{"compound": "monoclinic HfO2", "space_group": "P21/c, No. 14", "system": "substitutional rhodium on the hafnium site, defect charge -2, electron spin 1/2, point symmetry ~C1", "method": "HSE", "total hafnium spin population [electrons]": 0.01, "total oxygen spin population [electrons]": 0.17, "total rhodium spin population [electrons]": 0.82}